Calculations on a sheet of CuO with RPBE yield a vacuum work function of 4.84 eV.